{"compound": "SrHfTe3", "space_group": "Pnma, No. 62", "method": "r²SCAN+rVV10", "DOS at E_F [per eV per atom]": 0.026}
{"compound": "Ba2AgIn3", "space_group": "Cm, No. 8", "method": "r²SCAN", "DOS at E_F [per eV per atom]": 0.62}
{"compound": "Ta4Nb4Mo3", "space_group": "C2/m, No. 12", "method": "r²SCAN", "DOS at E_F [per eV per atom]": 0.99}
{"compound": "orthorhombic perovskite CaIrO3", "method": "r²SCAN", "DOS at E_F [per eV per atom]": 0.32}
{"compound": "Ca3Pd7Cu2", "space_group": "R-3m, No. 166", "method": "r²SCAN", "DOS at E_F [per eV per atom]": 0.36}
{"compound": "Zr5Sb3P", "space_group": "P63/mcm, No. 193", "method": "r²SCAN", "DOS at E_F [per eV per atom]": 0.66}
{"compound": "V3W", "space_group": "P4/mmm, No. 123", "method": "r²SCAN", "DOS at E_F [per eV per atom]": 1.21}
{"compound": "MgNi2Ga", "space_group": "P4/mmm", "method": "r²SCAN", "DOS at E_F [per eV per atom]": 0.53}
{"compound": "La3Pd3Cu2", "space_group": "Cmcm, No. 63", "method": "r²SCAN", "DOS at E_F [per eV per atom]": 0.54}
{"compound": "Yb4Ni6Al23", "space_group": "C2/m, No. 12", "method": "r²SCAN", "DOS at E_F [per eV per atom]": 0.31}
{"compound": "ZrPdPt4", "space_group": "C2/m", "method": "r²SCAN", "DOS at E_F [per eV per atom]": 0.56}
{"compound": "NbPt2Cu", "space_group": "P4/mmm, No. 123", "method": "r²SCAN", "DOS at E_F [per eV per atom]": 0.63}
{"compound": "Sr2Al7Sn", "space_group": "P-4m2, No. 115", "method": "r²SCAN", "DOS at E_F [per eV per atom]": 0.24}
{"compound": "Ca3Pd2Ga3Ge", "space_group": "P-62m, No. 189", "method": "r²SCAN", "DOS at E_F [per eV per atom]": 0.29}
{"compound": "EuMnNH2", "space_group": "P4/mmm", "method": "r²SCAN", "DOS at E_F [per eV per atom]": 0.44}
{"compound": "Sc4Ru2PdSn", "space_group": "R-3m, No. 166", "method": "r²SCAN", "DOS at E_F [per eV per atom]": 0.51}